Simulation summary

Task: estimate the r²SCAN with half a core hole result for an O atom (neighbours Zn at 1.95 Å (which has 4 O), Zn at 1.99 Å (4 O), Zn at 1.99 Å (4 O), Zn at 2.05 Å (5 O)) in amorphous oxide of In and Zn in the atomic ratio 1:5 (non-defective cell, melt-quench realization 5, spectrum broadened by 1 eV, photon energies calibrated using the experimental ZnO peak) (remark: not checked against measurements; a learned potential made the glass).
Answer: maximum cross-section σ_max of the 1st of 4 O K-edge absorption peaks 1.26 Mb, X-ray absorption cross-section σ at the 2nd of 4 O K-edge peaks 0.97 Mb, O K-edge absorption cross section at the 3rd of 4 peaks 0.58 Mb and absolute height of the 4th of 4 oxygen K-edge XAS peaks 0.56 Mb

Q: What does LAK with a full core hole on r²SCAN geometries give for an O atom (neighbours Ga at 1.82 Å (which has 5 O), Zn at 1.91 Å (4 O), Zn at 1.93 Å (5 O)) in amorphous mixed oxide of indium, gallium and zinc in the atomic proportions 3:2:1 (non-defective cell, melt-quench realization 4, spectrum broadened by 1 eV, photon energies calibrated using the experimental ZnO peak) (remark: not checked against measurements; a learned potential made the glass)?
A: The maximum cross-section σ_max of the 1st of 3 O K-edge absorption peaks is 1.23 Mb, the X-ray absorption cross-section σ at the 2nd of 3 O K-edge peaks is 0.68 Mb and the O K-edge absorption cross section at the 3rd of 3 peaks is 0.37 Mb.